Computed values

* Li5HfP3 [C2/c], -2.4% biaxial strain in the (001) plane: DFT-PBEsol E_strained − E_unstrained 6.461 meV per atom, avg. in-plane stress (+ = tension) -2.539 GPa
* Ge3Si3N8 [R3], ε_biax = +2% in the (10-10) plane, all other strains zero: PET-OMat-S (machine-learned potential) E_strained − E_unstrained 13.61 meV per atom, avg. in-plane stress (+ = tension) 9.773 GPa
* Li8PbO6 [R-3], -1% biaxial strain in the (11-20) plane: MACE-MPA-0 (machine-learned potential) E_strained − E_unstrained 0.933 meV per atom, avg. in-plane stress (+ = tension) -1.591 GPa
* SnTi5N6 [C2/m], biaxial ε∥ = +3%, (001) plane: GFN1-xTB (tight binding) E_strained − E_unstrained 16.97 meV per atom, avg. in-plane stress (+ = tension) 8.451 GPa
* ZrSiC2 [R3m], under uniaxial strain of +2.25% in the [0001] direction: DFT-PBEsol E_strained − E_unstrained 6.389 meV per atom, applied uniaxial stress (σ > 0 for tension) 6.913 GPa
* 2H-WSe2, under uniaxial strain of +1% in the [11-20] direction: CHGNet 0.3.0+D3(BJ) (machine-learned potential) E_strained − E_unstrained 0.760 meV per atom, applied uniaxial stress (σ > 0 for tension) 1.265 GPa
* Al6CuNi5 [Cmmm], applied [001]–[100] shear of +2.4%: MACE-MPA-0 (machine-learned potential) E_strained − E_unstrained 2.436 meV per atom, shear stress σs 2.681 GPa
* SnSi6Ge7 [R3], ε_biax = +1.6% in the (0001) plane, all other strains zero: DFT-PBEsol (remark: doubtful) E_strained − E_unstrained 6.541 meV per atom
* Ti2CaBaO6 [I-42m], biaxial ε∥ = +2.4%, (100) plane: PET-MAD-S 1.6 (machine-learned potential) E_strained − E_unstrained 15.23 meV per atom, avg. in-plane stress (+ = tension) 8.097 GPa
* ZnTe [F-43m], +2% biaxial strain in the (111) plane, other dimensions held: DFT (LDA) E_strained − E_unstrained 7.674 meV per atom, avg. in-plane stress (+ = tension) 2.491 GPa
* Zn5SSe3Te [Imm2], ε_biax = +1.6% in the (001) plane, all other strains zero: Stillinger-Weber (force field) E_strained − E_unstrained 6.572 meV per atom, avg. in-plane stress (+ = tension) 2.744 GPa
* Ge2Sb2Te5 [Cm], uniaxial [010] strain of +2.4%, laterally clamped: DFT-PBEsol E_strained − E_unstrained 6.632 meV per atom, applied uniaxial stress (σ > 0 for tension) 2.832 GPa